Calculated properties

Within r2SCAN, a (301) slab of RhRuMn6 (P4/mmm) is found to have a surface energy γ of 1.98 J m⁻².
Al4PtNi3 (P4/mmm) (wavelength: 633, thickness: 10) was studied in r2SCAN, for the best-conducting or the mean polarisation (remark: above a zero of ε1 at 1.95 eV that is too damped to count), where its lowest plasmon energy for the most conductive or the average polarisation equals 19.19 eV.